Crystal, Space group, System, Functional, Static relative permittivity, measured
monoclinic Ga2S3, Cc, at 2 GPa, r²SCAN, 9.4, "Ga2S3 (γ, F-43m) at ambient pressure: static permittivity 7.5 (298 K, infrared reflectivity)"
Ga2Se3, No. 109, -, PBEsol, 8.9, -